Calculated properties

Compound	Space group	Functional	Result	expt.
gamma-Si3N4	Fd-3m	LDA	theoretical smallest valence-to-conduction band gap at the same k-point 3.293 eV	band gap = 5.05 eV (γ, spinel)
C54 TiGe2	Fddd	PET-MAD-S 1.6 (machine-learned potential)	ΔHf -0.40 eV/atom	-